We ran r²SCAN on a Si dangling bond (backed by one Ge, one O and one Si) near the interface of HfO2/SiO2 on Si0.5Ge0.5(001) strained to Si (0.4 Å into the Si0.5Ge0.5 from interface 4, the lower (001) face of Si0.5Ge0.5 against SiO2, total charge 0, reaction: Si• + H2O → Si-OH + H) (remark: one path at one site in one model; the released atom ends up bonded, not free; more than one step, with one saddle converged; not checked against measurements) and found that its energy at the top of the minimum-energy path relative to the unreacted neutral dangling bond and isolated H2O is 0.01 eV.

When a Si dangling bond (backed by one Ge, one O and one Si) near the interface of HfO2/SiO2 on Si0.75Ge0.25(001) strained to Si (0.6 Å into the Si0.75Ge0.25 from interface 1, the upper (001) face of Si0.75Ge0.25 against SiO2, total charge 0, reaction: Si• + H2O → Si-OH + H) is calculated with HSE (remark: one path at one site in one model; the released atom ends up bonded, not free; an end point may not be fully relaxed; not checked against measurements), the energy at the top of the minimum-energy path relative to the unreacted neutral dangling bond and isolated H2O is 0.53 eV.